Simulation summary

crystal & case & method & remark & mean Cl-Si ICOHP (added Cl bonded to 1 Si) [eV] & mean Cl-Si bond order ICOBI (added Cl bonded to 1 Si) \\
\hline
initially clean, siloxane-terminated α-quartz SiO2(0001) with 3.5 O/nm² replaced by Cl (2 Cl per O) & A = 1.44 nm² per surface cell & r²SCAN+rVV10 & a rebuilt layer, which a real surface needn't reach; from a provisional projection & -8.27 & 0.91 \\